Computed values

1. ThCr2Si2-type LaCo2P2 [No. 139]: r²SCAN lowest optical phonon at the zone centre (negative if imaginary) 116.3 cm⁻¹
2. Rb2CdZrO4 [I-4]: MACE-MPA-0 (machine-learned potential) formation energy -2.16 eV/atom
3. Ca3CdF8 [No. 221]: HSE06 calculated band gap 7.26 eV
4. GeSiO4 [No. 65], +1% isotropic strain within the (001) plane: BLYP+D3 calculated band gap 2.88 eV
5. Al6GaSb3As4 [No. 160]: GAM formation energy 0.22 eV/atom
6. Ba2Mg3Ge [No. 166]: AM05 density of states within about 0.2 eV of the Fermi level 0.713 states/eV per atom
7. Hg3ZnSe3Te [Pm]: PBEsol formation energy -0.27 eV/atom
8. tetragonal scheelite BiVO4, -1% [001] uniaxial strain: r2SCAN+D3(BJ) static dielectric constant 57.6 [measured: unstrained BiVO4 (monoclinic scheelite): static permittivity = 68 (ceramic, at microwave frequency)]